We ran r2SCAN+rVV10 on the band of the bend of OH bonded to Si (mixed with the rock of CH3 bonded to N; antisymmetric N-C stretch of CH3 bonded to N; the higher in wavenumber of 2 such; one mode per cell) at the reacting site after the step O-SiMe3* + ZrCp(NMe2)3 → O-Zr(C5H5)(NMe2)2* + SiMe3(NMe2) (earlier: SiMe3(NMe2) binds at O-H and loses NMe2 as HNMe2) on α-cristobalite SiO₂(101) slab bearing 4.9 single silanols (≡Si-OH) per square nanometer of surface (1.6 nm² supercell) (remark: such values missed their lab check in r2SCAN+rVV10; the product may have lower forms) and found that its harm. freq. is 1190 1/cm.